1. In2Ga2Al3As7 (space group No. 119): DFT (PBEsol) electron effective mass 0.05 m_e
2. Sn2WSiO8 (space group No. 160): DFT (PBEsol) electron effective mass 0.67 m_e
3. KLaBiTaO6 (space group No. 99): DFT (PBEsol) electron effective mass 0.45 m_e
4. B6P5N (space group No. 8): DFT (PBEsol) electron effective mass 0.34 m_e
5. Al2ScInN4 (space group R3m): LDA (VWN) electron effective mass 0.56 m_e
6. LuVS4 (space group I41/amd), -3% uniaxial strain along [110], other dimensions held: DFT (r2SCAN) electron effective mass 0.59 m_e
7. rosiaite-type strontium metaantimonate, -2% [0001] uniaxial strain: DFT (PBEsol) electron effective mass 0.40 m_e
8. ZrSi5N8 (space group No. 166): DFT (PBE) electron effective mass 0.48 m_e
9. Cd3Mg3SeTe5 (space group No. 8): DFT (PBEsol) electron effective mass 0.11 m_e
10. CdBeSSe (space group No. 160): DFT (PBEsol) electron effective mass 0.15 m_e
11. ordered Sc0.5Al0.5N (space group No. 8), -1.5% [001] uniaxial strain: DFT (PBEsol) electron effective mass 0.85 m_e
12. CaVAsO6 (space group No. 8), +0.5% (001) biaxial strain: DFT (PBEsol) (remark: doubtful) electron effective mass 4.56 m_e
13. tetragonal PbTiO3 (space group P4mm): DFT (PBEsol) (remark: doubtful) electron effective mass 0.81 m_e
14. ordered Hf0.25Zr0.75Se2 (space group No. 115): DFT (r2SCAN) electron effective mass 0.51 m_e
15. SnGeO3 (space group No. 155): PBE+D3 (remark: doubtful) electron effective mass 0.37 m_e
16. B6O (space group R-3m), -4.5% uniaxial strain along [0001], other dimensions held: SCAN electron effective mass 0.34 m_e